## trigonal ordered PtSe$_{1.2}$Te$_{0.8}$ in P3m1, trigonal, external pressure of 2 GPa
r²SCAN+D3(BJ) results
frequency of the lowest Γ-point optical mode (negative values denote imaginary frequencies): 25.68 1/cm

## tetragonal ordered Cs$_{0.5}$K$_{1.5}$Te in P$\bar{4}$m2, tetragonal
DFT (PBEsol) results
frequency of the lowest Γ-point optical mode (negative values denote imaginary frequencies): 44.90 1/cm
mean electronic dielectric constant ε$_∞$: 3.596
n$_∞$ (orientational average): 1.896
birefringence Δn (n$_e$ − n$_o$): 0.005

## cubic rhenium(VI) oxide, external pressure of 6 GPa
DFT (PBEsol) results
frequency of the lowest Γ-point optical mode (negative values denote imaginary frequencies): 371.2 1/cm

## cubic Ag1 Cu4 Ti1 in F$\bar{4}$3m, cubic, [001]–[110] shear strain: +4.5%
DFT (PBEsol) results
frequency of the lowest Γ-point optical mode (negative values denote imaginary frequencies): 91.44 1/cm

## trigonal S4 Se2 Ti2 Zr1 in P3m1, trigonal, biaxially strained by -0.5% in the (0001) plane
r²SCAN+D3(BJ) results
frequency of the lowest Γ-point optical mode (negative values denote imaginary frequencies): 26.24 1/cm

## rhombohedral Cd4 S6 Se1 Zn3 in R3m, rhombohedral
Stillinger-Weber (force field) results
frequency of the lowest Γ-point optical mode (negative values denote imaginary frequencies): 35.14 1/cm

## HfAs2 in P4/nmm
SevenNet-l3i5 (machine-learned potential) results
frequency of the lowest Γ-point optical mode (negative values denote imaginary frequencies): 49.89 1/cm

## tetragonal Ga4 Lu1 Ti2 in I4/mmm, tetragonal, +3.6% strain along [001], no Poisson relaxation
DFT (PBEsol) results
frequency of the lowest Γ-point optical mode (negative values denote imaginary frequencies): 64.89 1/cm

## SrCaPBr in R3m
DFT (PBEsol) results
frequency of the lowest Γ-point optical mode (negative values denote imaginary frequencies): 73.55 1/cm
mean electronic dielectric constant ε$_∞$: 5.802
isotropic average of the lattice thermal conductivity tensor at room temperature: 1.713 W/(m·K)
lattice contribution to the thermal conductivity normal to the c axis at room temperature: 1.973 W/(m·K)
phonon thermal conductivity along the c-axis at room temperature: 1.193 W/(m·K)
κ$_l$,avg (300 K, no isotope scattering): 1.723 W/(m·K)

## tetragonal Al2 As5 Ga1 In2 in I$\bar{4}$m2, tetragonal, in the In$_2$GaAl$_2$P$_5$ lattice
DFT (r2SCAN) results
frequency of the lowest Γ-point optical mode (negative values denote imaginary frequencies): 42.59 1/cm
mean electronic dielectric constant ε$_∞$: 9.454
n$_∞$ (orientational average): 3.075

## trigonal C7 Ge4 Si1 in P3m1, trigonal
PET-OMat-S (machine-learned potential) results
frequency of the lowest Γ-point optical mode (negative values denote imaginary frequencies): 53.97 1/cm

## tetragonal As2 B3 Sb1 in P$\bar{4}$m2, tetragonal, in the B$_3$P$_2$Sb lattice
DFT (r2SCAN) results
frequency of the lowest Γ-point optical mode (negative values denote imaginary frequencies): 99.29 1/cm

## tetragonal Fe4 Ga3 Ge1 in P4/mmm, tetragonal
DFT (PBEsol) results
frequency of the lowest Γ-point optical mode (negative values denote imaginary frequencies): 84.71 1/cm

## monoclinic Pt1 Te5 in P2/m, monoclinic, [010]–[100] shear strain: +2.25%
DFT (r2SCAN) results
frequency of the lowest Γ-point optical mode (negative values denote imaginary frequencies): 36.97 1/cm

## tetragonal Na1 P1 Pt1 S4 in I4/mcm, tetragonal, external pressure of 0.5 GPa
DFT (r2SCAN) results
frequency of the lowest Γ-point optical mode (negative values denote imaginary frequencies): 58.44 1/cm
mean electronic dielectric constant ε$_∞$: 5.086
n$_∞$ (orientational average): 2.255

## Li2BaTiO4 in I-42m
PBEsol+U results
frequency of the lowest Γ-point optical mode (negative values denote imaginary frequencies): 147.2 1/cm
mean electronic dielectric constant ε$_∞$: 3.793
n$_∞$ (orientational average): 1.948
birefringence Δn (n$_e$ − n$_o$): 0.038